First-principles data

Crystal; Space group; System; Theory; (+1/0) CTL above the VBM [eV]; (+1/0) CTL below the CBM [eV]; (0/−1) CTL above the VBM [eV]; (0/−1) CTL below the CBM [eV]; (−1/−2) CTL above the VBM [eV]; (−1/−2) CTL below the CBM [eV]
SZO; Pnma, orthorhombic; Nb_{Zr}; DFT-HSE06; 4.22; 1.09; 4.68; 0.63; 5.14; 0.17